{"formula": "Co at the Σ7 (111) twist grain boundary in fcc Cu", "case": "substituting for Cu, 2.58 solute atoms per nm²", "xc": "DFT-LDA", "remark": "the solute's site lies off the boundary plane; the solute changed the boundary's structure", "magnetic moment of the Co solute [Bohr magnetons]": 1.13}
{"formula": "Co at the (11-24)[1-100] symmetric tilt grain boundary in hcp Ru", "case": "substituting for Ru, 3.1 solute atoms per nm²", "xc": "DFT (PBEsol)", "remark": "the functionals differ on the solute's moment", "magnetic moment of the Co solute [Bohr magnetons]": 0.27}
{"formula": "Co substituting for Al at the (211) twin boundary in θ-CuAl2", "case": "solute coverage 2.71 atoms/nm²", "xc": "DFT (PBEsol)", "remark": "may include another fault beside the boundary; the functionals differ on the solute's moment", "magnetic moment of the Co solute [Bohr magnetons]": 0.00}
{"formula": "NiAl (CsCl prototype) with Ni replaced by Co at the Σ5 [001](310) STGB", "case": "solute coverage 1.29 atoms/nm²", "xc": "DFT-LDA", "remark": "the solute's site lies off the boundary plane; the functionals differ on the solute's moment", "magnetic moment of the Co solute [Bohr magnetons]": 0.00}